DFT results

compound	system	theory	remark	result
β-Si3N4(0001) slab capped with 6.0 NH2/nm² and 6.0 NH/nm²	etch step (*N)2(*NH)SiCl + H2O(g) → (*N)2SiCl(OH)···*NH2 (H2O adding across the Si-N back bond (to *NH)), 1.50 nm² cell	r2SCAN+rVV10	charges from the smooth valence density	Bader charge on the reacting Si in the TS 3.03 e; Bader charge on the reacting N in the TS -1.95 e; Bader charge on the reacting O in the TS -1.43 e; Bader charge on the reacting H in the TS 0.58 e
(101)-oriented α-cristobalite SiO2 with 4.9 single surface silanol groups per square nanometer	etch step (*O)2SiF2 + H2S(g) → (*O)SiF2(SH) + *OH (H2S breaking the Si-O back bond; once the site has reacted with 1 HF), 1.63 nm² cell	r2SCAN+rVV10	charges from the smooth valence density	Bader charge on the reacting Si in the TS 3.16 e; Bader charge on the reacting O in the TS -1.52 e; Bader charge on the reacting S in the TS -0.43 e; Bader charge on the reacting H in the TS 0.43 e